Computed values

1. CsRb2CdH5 (No. 140), Li_Cd: HSE06 transition level above valence band (+1/-1) 1.60 eV, transition level below conduction band (+1/-1) 2.19 eV
2. CdBeS2 (010) (No. 26), Cd termination above S, from the bulk band edges: r2SCAN electron affinity 3.26 eV
3. farringtonite-type Co3(PO4)2 (P21/c), neutral Co vacancy, site 4e at 0.02 0.14 0.61, Co-rich: r2SCAN+U defect formation energy 4.40 eV
4. Ca2ZnO3 (No. 36), N_O, site 4a at 0 0.37 0.05, in the growth that favours it most: r2SCAN with HSE06 band edges formation energy with Fermi level at valence band top (charge +3) -0.35 eV, formation energy with Fermi level at valence band top (charge +2) 0.08 eV, formation energy with Fermi level at valence band top (charge +1) 1.67 eV, formation energy with Fermi level at valence band top (charge 0) 2.90 eV, formation energy with Fermi level at valence band top (charge -1) 5.09 eV
5. wurtzite GaN, Ge_i diffusion, q = +2: CCSD(T) embedded in RPA+ (remark: this method missed its lab check) migration barrier (within the (0 0 1) plane) 0.86 eV
6. BaMoO3(SeO3) (No. 14), La_Ba: r2SCAN with HSE06 band edges (remark: further charges may be stable) zero phonon line (hole capture at charge 0) 3.33 eV, relaxation energy (hole capture at charge 0) 0.89 eV, mean phonon energy (hole capture at charge 0) 73 meV, classical barrier to nonradiative capture (hole capture at charge 0) 1.67 eV, emission peak if radiative (hole capture at charge 0) 2.44 eV, emission width at 300 K (hole capture at charge 0) 0.64 eV
7. La2NiScO6 (010) (No. 14), O termination above O and La2NiScO2, from the bulk band edges: HSE06 electron affinity 4.20 eV
8. α-BaSn(PO4)2, N_O, site 8j at 0.02 0.26 0.31: r2SCAN with HSE06 band edges transition level above valence band (0/-1) 2.68 eV, transition level below conduction band (0/-1) 3.26 eV